{"formula": "bare W(110)", "case": "methoxo(methyl)bis(methylcyclopentadienyl)hafnium adsorbed on a full inhibitor layer of bis(dimethylamino)dimethylsilane (bound by SiMe2(NMe2)2 → SiC4H12N* + C2H6N*; 1.3 per nm²), less one molecule per cell,, 1.48 nm² cell", "xc": "r2SCAN+rVV10", "remark": "not checked against measurements", "molecular adsorption energy (negative if bound) [eV]": -1.98}
{"formula": "a-SiO2 with a surface OH coverage of 4.1 per nm²", "case": "tricarbonyl(2,3-dimethylbutadiene)ruthenium adsorbed on a full inhibitor layer of (dimethylamino)trimethylsilane (bound by SiMe3(NMe2) + H* → SiC3H9* + C2H7N; 2.8 per nm²), less one molecule per cell,, 1.45 nm² supercell", "xc": "rev-vdW-DF2//r2SCAN+rVV10", "remark": "not checked against measurements; one patch of a glass that a learned potential made; the slab has a lower form", "molecular adsorption energy (negative if bound) [eV]": -0.57}
{"formula": "clean Ru(0001) surface", "case": "(1,3-cyclohexadiene)(p-cymene)ruthenium adsorbed on a full inhibitor layer of bis(dimethylamino)dimethylsilane (bound by SiMe2(NMe2)2 → SiC6H17N2* + ½ H2; 1.9 per nm²), 1.57 nm² supercell", "xc": "r2SCAN+rVV10", "remark": "not checked against measurements", "molecular adsorption energy (negative if bound) [eV]": -0.78}
{"formula": "a-HfO2 with a surface OH coverage of 6.7 per nm²", "case": "tetrakis(dimethylamido)hafnium adsorbed on a full inhibitor layer of (diethylamino)trimethylsilane (bound by SiMe3(NEt2) + H* → SiC3H9* + C4H11N; 2.5 per nm²), less one molecule per cell,, 1.19 nm² supercell", "xc": "ωB97M-V//r2SCAN+rVV10", "remark": "not checked against measurements; one patch of a glass that a learned potential made", "molecular adsorption energy (negative if bound) [eV]": -1.15}
{"formula": "a-Al2O3 with a surface OH coverage of 7.2 per nm²", "case": "tricarbonyl(cycloheptatriene)molybdenum adsorbed on a full inhibitor layer of acetylacetone (enol) (bound by Hacac + OH* → C5H7O2* + H2O; 3.6 per nm²), 1.11 nm² supercell", "xc": "r2SCAN+rVV10", "remark": "not checked against measurements; one patch of a glass that a learned potential made; the slab has a lower form", "molecular adsorption energy (negative if bound) [eV]": -0.69}
{"formula": "bare TiN(100) surface", "case": "MoOCl4 adsorbed on a full inhibitor layer of acetylacetone (enol) (bound by Hacac → C5H7O2* + ½ H2; 3.4 per nm²), 1.78 nm² supercell", "xc": "rev-vdW-DF2//r2SCAN+rVV10", "remark": "not checked against measurements; its electronic state is in doubt; the adsorbed precursor is ionized, so this holds only at about one per cell", "molecular adsorption energy (negative if bound) [eV]": -2.22}
{"formula": "a-Si3N4 surface bearing 4.3 NH2 groups and 4.3 NH groups per nm²", "case": "tetrakis(dimethylamido)hafnium adsorbed on a full inhibitor layer of 2,2,6,6-tetramethyl-3,5-heptanedione (enol) (bound by Hthd + NH2* → C11H19O2* + NH3; 1.7 per nm²), 1.16 nm² supercell", "xc": "rev-vdW-DF2//r2SCAN+rVV10", "remark": "not checked against measurements; one patch of a glass that a learned potential made; the slab has a lower form", "molecular adsorption energy (negative if bound) [eV]": -0.59}
{"formula": "clean Mo(110) surface", "case": "TaCl5 adsorbed on a full inhibitor layer of (dimethylamino)trimethylsilane (bound by SiMe3(NMe2) → SiC5H14N* + ½ H2; 2.0 per nm²), less one molecule per cell,, 1.54 nm² supercell", "xc": "optB88-vdW//r2SCAN+rVV10", "remark": "not checked against measurements", "molecular adsorption energy (negative if bound) [eV]": -4.46}
{"formula": "clean Cu(111) surface", "case": "FC6H4NH2 adsorbed, 0.88 nm² supercell", "xc": "optB88-vdW//r2SCAN+rVV10", "remark": "not checked against measurements", "molecular adsorption energy (negative if bound) [eV]": -0.99}